Simulation summary

compound	symmetry	case	theory	remark	E_f [eV atom⁻¹]
ZrTaSnSe6	Cm	sheet, 1 layer	vdW-DF-C09	doubtful: it includes the strain energy of another functional's geometry	-0.74
Ni2PTe2	P63/mmc, hexagonal	nanosheet, 1-layer slab	r²SCAN+rVV10	-	-0.22
MgHf2Ir3	P4/mmm, tetragonal	-	PET-OMAD-S (machine-learned potential)	doubtful: it relaxed to a cell whose proportions differ from the given one's by over 8%	-0.81
Ti12Sn3Pb	Imm2, orthorhombic	-	SOGGA11	doubtful: it includes the strain energy of another functional's geometry	-0.30
V2WPd12	I4/m	-	PET-OMat-S (machine-learned potential)	-	-0.20
Hf3ZrO	Pm-3m, cubic	-	BEEF-vdW	-	-1.04
ZrPd2Si2	Cmc21, orthorhombic	-	r2SCAN	-	-0.81
TaNbMo2	P4/mmm, tetragonal	-	PET-MAD-S 1.6 (machine-learned potential)	-	-0.15